Simulation summary

* ScGaN2 [R-3m], neutral Ga vacancy, 28-atom cell: PBEsol avg. 1NN radial relaxation around the defect (+ outward, − inward) 0.145 Å, maximum host-atom displacement Δr$_{max}$ 0.151 Å
* GeSi$_5$N$_8$ [Pm], V$_{N}$ (q = 0) (site 3 of 8), 28-atom cell, from the pure elements: PET-OMat-S+D3(BJ) (machine-learned potential) defect formation enthalpy ΔH$_f$ 3.31 eV